{"formula": "Y4RhPt6Ge6", "sg": "Im-3m", "xc": "r²SCAN", "mass density [g/cm^3]": 11.29, "energy relative to the most stable decomposition products [meV per atom]": 26, "E_coh [eV/atom]": 5.69, "N(E_F) [per eV per atom]": 0.35}
{"formula": "BiCo2GaO5", "sg": "P1", "xc": "r²SCAN+U+rVV10", "mass density [g/cm^3]": 7.30, "energy relative to the most stable decomposition products [meV per atom]": 84}
{"formula": "PtSnF7", "sg": "C2", "xc": "r²SCAN+rVV10", "mass density [g/cm^3]": 6.10, "E_coh [eV/atom]": 3.79}
{"formula": "Y2Cr3Sn5", "sg": "Ibam", "xc": "r²SCAN", "mass density [g/cm^3]": 6.72, "energy relative to the most stable decomposition products [meV per atom]": 172, "E_coh [eV/atom]": 3.71, "N(E_F) [per eV per atom]": 0.48}
{"formula": "SrTa3O4", "sg": "Pbcm", "xc": "r²SCAN", "mass density [g/cm^3]": 10.23, "energy relative to the most stable decomposition products [meV per atom]": 113, "E_coh [eV/atom]": 7.09, "N(E_F) [per eV per atom]": 0.14}
{"formula": "CaHfO", "sg": "P3m1", "case": "no spin", "xc": "r²SCAN", "mass density [g/cm^3]": 7.72, "E_coh [eV/atom]": 5.87, "N(E_F) [per eV per atom]": 0.226}
{"formula": "Zn2In2NbN5", "sg": "P2_1", "xc": "r²SCAN", "mass density [g/cm^3]": 6.34, "energy relative to the most stable decomposition products [meV per atom]": 15, "E_coh [eV/atom]": 4.21}
{"formula": "GeSi2N4", "sg": "R-3m", "xc": "r²SCAN", "mass density [g/cm^3]": 4.30, "E_coh [eV/atom]": 5.41}